| Compound | Symmetry | Functional | Magnetization M [μ_B/atom] |
|---|---|---|---|
| Rb2Lu2HfO6 | Cm, #8 | r2SCAN+rVV10 | 0.00 |
| Li2PdAt6 | P-31m, #162 | r2SCAN+rVV10 | 0.00 |
| BaGe3 | Pm-3m | PBEsol | 0.00 |
| SiO2 | C2/m, #12 | r2SCAN | 0.00 |
| SrLu2Pd3 | P4/mmm | r2SCAN | 0.00 |
| PdMo2O7 | C2 | HSE06 | 0.00 |
| Ba3LaCu8P15 | C2/c, #15 | r2SCAN | 0.00 |
| AlPS4 | I222 | r2SCAN+rVV10 | 0.00 |
| YScSb2 | P4/mmm, #123 | r2SCAN | 0.00 |
| Cs3AuTe2 | C2/c | r2SCAN+rVV10 | 0.00 |
| K2BaSrAs2 | R3m | r2SCAN+rVV10 | 0.00 |
| TaIr2Zn | Fm-3m, #225 | PBE | 0.00 |